* C2H5KN3O4PS (P-1): r2SCAN+rVV10 incompressibility 19 GPa
* YPt5Ga2 (Immm): r²SCAN incompressibility 178 GPa
* Sr3Pd7B2 (R-3m): r²SCAN incompressibility 99 GPa
* Y5Bi4Sb (Immm): r2SCAN+rVV10 incompressibility 62 GPa